Formula & Space group & Method & Result \\
\hline
Ca3Au2Zn4 & C2/m & DFT (r2SCAN) & plasma frequency 5.57 eV; root mean square (RMS) electron velocity on the Fermi surface 6.84 ×10⁵ m/s; resistivity–mean free path product (ρλ) 11.8 ×10⁻¹⁶ Ω m²; plasma frequency along the direction where it is lowest 4.95 eV; largest principal plasma frequency 6.16 eV; product of bulk resistivity and mean free path (ρ$_{0λ}$) along the optimal axis 9.46 ×10⁻¹⁶ Ω m² \\
Sc$_2$OI$_3$ & C2/m & r2SCAN+rVV10 & calculated minimum direct band gap 0.75 eV; calculated band gap with SOC 0.49 eV \\
Sr$_2$InUS$_6$ & R3 & r2SCAN+rVV10 shifted to the HSE06 gap & n(0) 2.42; high-frequency dielectric constant ε$_∞$ 5.85; RI at 589 nm 2.58; long-wavelength Δn 0.022; birefringence value (Δn) at λ = 589 nm 0.021; absorption threshold for vertical transitions at α = 1 μm⁻¹ 2.95 eV \\
AgGa & Pnma & DFT (r2SCAN) & elastic stiffness constant C$_{11}$ 127 GPa; elastic stiffness constant C$_{12}$ 72.8 GPa; elastic stiffness constant C$_{13}$ 58.2 GPa; elastic stiffness constant C$_{22}$ 102 GPa; elastic stiffness constant C$_{23}$ 67.3 GPa; elastic stiffness constant C$_{33}$ 148 GPa \\
Hf$_4$MoGe$_3$ & I4/mcm & DFT (r2SCAN) & Im ε$_{inter}$ at ħω = 3 eV 16; Im ε$_{inter}$ at ħω = 5 eV 10 \\
CaLa$_2$YAs$_4$ & P2/m & r2SCAN+rVV10 & unscreened Drude plasma energy 2.62 eV; unscreened plasma energy (minimum over polarisation directions) 2.49 eV; lowest bulk plasmon energy 10.49 eV; solar energy absorption of an opaque layer 65 %; visible light transmittance of a 10 nm film 55 %; hyperbolic spectral bandwidth Δ(ħω) 0.00 eV \\
Sc$_3$ZrAs$_4$ & Cmmm & DFT (r2SCAN) & elastic stiffness constant C$_{44}$ 52.5 GPa; elastic stiffness constant C$_{55}$ 96.3 GPa; elastic stiffness constant C$_{66}$ 52.4 GPa \\
ScW2Fe9 & R-3m & DFT (r2SCAN) & Sc 3d orbital occupancy per atom 1.9; occupied Sc 3d band centre relative to E$_F$ -2.10 eV; W 5d orbital occupancy per atom 5.1; occupied W 5d band centre relative to E$_F$ -2.61 eV; Fe 3d orbital occupancy per atom 6.8; occupied Fe 3d band centre relative to E$_F$ -2.55 eV \\
Mn$_2$AlO$_4$ & Pnma & hybrid DFT (HSE06) & magnitude of the largest Mn magnetic moment within atomic spheres 4.22 μ_B \\
Rb$_2$CuHgCl$_6$ & I4/mmm & hybrid DFT (HSE06) & magnitude of the largest Cu magnetic moment within atomic spheres 0.62 μ_B \\
KAgTcBr$_6$ & P-31c & r2SCAN+rVV10 & mean net atomic charge of K from Bader analysis 0.85 e; mean net atomic charge of Ag from Bader analysis 0.55 e; mean net atomic charge of Tc from Bader analysis 1.44 e; mean net atomic charge of Br from Bader analysis -0.47 e \\
CsErMnBr$_6$ & P312 & r2SCAN+U+rVV10 & m$_e$* (∥ ab) 2.6 m_e; effective mass of electrons along the crystallographic c axis 9.3 m_e \\
Y5Cu4Au & P4/mmm & DFT (r2SCAN) & density of states at the Fermi energy including spin-orbit interaction 0.53 per eV per atom \\
YSc4 & I4/mmm & DFT (r2SCAN) & magnetic moment on the yttrium atom 0.06 μ_B \\
RbBiGeS$_4$ & P2$_1$/c & r2SCAN+rVV10 & magnitude of e²qQ/h at the Bi site 107 MHz; highest pure quadrupole resonance frequency of bismuth 17.8 MHz; germanium electric field gradient (V$_{zz}$) 2.84 ×10²¹ V/m²; germanium electric field gradient (EFG) asymmetry parameter 0.87; magnitude of e²qQ/h at the Ge site 13.5 MHz; highest pure quadrupole resonance frequency of germanium 2.10 MHz \\
Ba2LaCu2VO8 & P4/mmm & hybrid DFT (HSE06) & magnitude of the largest Cu magnetic moment within atomic spheres 0.67 μ_B \\
CaMg$_2$MnS$_4$ & I4/mmm & DFT (r2SCAN) & conduction-band density-of-states effective mass 0.92 m_e; effective conduction band density of states (300 K) 2.2e+19 per cm³; gap to the next-higher conduction band in the same spin channel 0.04 eV; hole effective mass 1.4 m_e; hole density-of-states effective mass 4.3 m_e; valence band effective density of states N$_v$ at 300 K 2.2e+20 per cm³ \\
Cu6ZnSn & P-6m2 & DFT (r2SCAN) & wavelength of the reflectance dip 470 nm; dip reflectivity R$_{dip}$ 49 % \\
Ba$_2$Pd$_4$AuSn$_3$ & P-4m2 & DFT (r2SCAN) & barium electric field gradient (V$_{zz}$) 1.52 ×10²¹ V/m²; barium electric field gradient (EFG) asymmetry parameter 0.55; magnitude of e²qQ/h at the Ba site 8.67 MHz; highest pure quadrupole resonance frequency of barium 4.55 MHz \\
Mo$_3$PdPtN & P2$_1$3 & DFT (r2SCAN) & real relative permittivity (n² − k²) at 633 nm 0.30; dielectric loss factor ε″ at 633 nm wavelength 43 \\
KNa$_2$InCl$_4$ & P2/m & r2SCAN+rVV10 & effective mass of electrons along the crystallographic b axis 0.58 m_e; effective mass m$_n$* for electrons 9° away from [101] 0.63 m_e; effective mass m$_n$* for electrons 12° away from [10−1] 3.1 m_e \\
FeSb$_3$(PO$_4$)$_4$ & Pm & r2SCAN+U shifted to the HSE06 gap & n(0) 1.92; high-frequency dielectric constant ε$_∞$ 3.68; RI at 589 nm 2.00; long-wavelength Δn 0.129; birefringence value (Δn) at λ = 589 nm 0.122; absorption threshold for vertical transitions at α = 1 μm⁻¹ 2.21 eV \\
LiGeSbO$_5$ & C2/c & DFT (r2SCAN) & E_above_hull 24 meV atom⁻¹; cohesive energy (E$_{coh}$) 4.59 eV/atom; calculated density 5.01 g/cm^3; formation energy with SOC -1.810 eV/atom \\
NbCoNi$_6$ & C2/m & DFT (r2SCAN) & magnetic moment 0.49 μ_B/atom \\